At the RPBE level, AsISn2 (R-3m) shows a mean density of states in a window of roughly ±0.2 eV centred on EF of 0.108 states/eV per atom.